Calculations on brittle cleavage along a (110) sheet of Cu solutes occupying Fe lattice sites in iron (Fe) in Im-3m (Γ_Cu = 4.55 nm⁻² (1 per 4 primitive 2D cells), cell charge q = 0, cleaved between atomic planes spaced by 1.97 Å) with r²SCAN on rescaled PBEsol geometries (remark: not checked against measurements) yield a rigid ΔW_sep per Cu atom (doped minus pure crystal) of -0.61 eV, a σ_max of the rigid traction–separation curve (estimated at the PBEsol peak position) of 29.4 GPa and a relative change in cohesive strength vs. the pure crystal (estimated at the separation where the PBEsol traction peaks) of -11.1 %. Calculations on cleavage through a sheet of Cu on Ru sites in the (0001) plane of Ru in P63/mmc (3.95 Cu per nm² or 1 per 4 primitive cells of the plane, neutral cell, cut between atomic planes 2.13 Å apart) with DFT-r2SCAN (remark: not checked against measurements) yield a rigid ΔW_sep per Cu atom (doped minus pure crystal) of -1.08 eV, an ideal cleavage strength (rigid separation) of 35.3 GPa and a relative change in peak traction with respect to the pure crystal of -10.8 %. With RPBE on rescaled r²SCAN geometries, we obtain for cleavage through a sheet of Cu on Al sites in the (111) plane of Al in Fm-3m (3.63 Cu per nm² or 1 per 4 primitive cells of the plane, neutral cell, cut between atomic planes 2.30 Å apart) (remark: not checked against measurements) a rigid ΔW_sep per Cu atom (doped minus pure crystal) of 0.09 eV, a critical stress σc for rigid cleavage, estimated at the r²SCAN peak-stress opening of 11.5 GPa and a relative change in peak traction compared with the pure crystal, estimated at the r2SCAN peak opening of 6.7 %. With DFT-r2SCAN, we obtain for (111) cleavage through a layer of interstitial Cu in silicon (Si) in Fd-3m (Γ_Cu = 1.95 nm⁻² (1 per 4 primitive 2D cells), cell charge q = 0, cleaved between atomic planes spaced by 2.36 Å) (remark: not checked against measurements) a rigid ΔW_sep per Cu atom (doped minus pure crystal) of -0.89 eV, an ideal cleavage strength (rigid separation) of 20.2 GPa and a relative change in peak traction with respect to the pure crystal of -9.4 %.